## Cu(111) (clean surface), inhibitor layer of aniline (bound by aniline → C6H6N* + ½ H2), 1.48 nm² supercell, coverage of 0.7 molecules/nm²
r²SCAN+rVV10 results
mean interatomic distance of the N-Cu bonds to the surface: 2.02 Å
mean fragment charge (Bader) for the largest adsorbed piece of a molecule: -0.45 e
μ_cell(inhibited) − μ_cell(uninhibited), positive for the positive end outward: 0.52 e Å